First-principles data

FeB-type TiSi (Pnma); LAK; density of states within about 0.4 eV of the Fermi level 0.354 states/eV per atom
CoSr2H6 (Fm-3m), Sb substitutional on Sr, sublattice concentration 1/8; DFT-PBE; density of states within about 0.4 eV of the Fermi level 0.123 states/eV per atom
hexagonal MgB2, neutral missing B atom, cell size N_atoms = 24; DFT (LDA); density of states within about 0.4 eV of the Fermi level 0.198 states/eV per atom
AlGa5Ru6 (Pmmm), Cu substitutional on Ru (next to 8 Ga), 8.33% Cu doping; DFT-r2SCAN; density of states within about 0.4 eV of the Fermi level 0.601 states/eV per atom
KNa (Pm-3m); DFT-PBE; density of states within about 0.4 eV of the Fermi level 0.541 states/eV per atom; shear modulus (Hill average) 2.82 GPa; Young's modulus (Hill average) 7.42 GPa; Poisson's ratio (Hill average) 0.315
Al3Cu2Ag (P2/m); DFT-PBEsol; density of states within about 0.4 eV of the Fermi level 0.318 states/eV per atom
PtTiSi2 (Pm), Au substitutional on Pt (site 2 of 4), sublattice concentration 1/8; DFT-r2SCAN; density of states within about 0.4 eV of the Fermi level 0.499 states/eV per atom
Mo2V2S5Se3 (P3m1); PBE+D3(BJ); density of states within about 0.4 eV of the Fermi level 0.268 states/eV per atom; spin polarisation near the Fermi level -18.54 %; largest spin moment on one atom 0.754 μB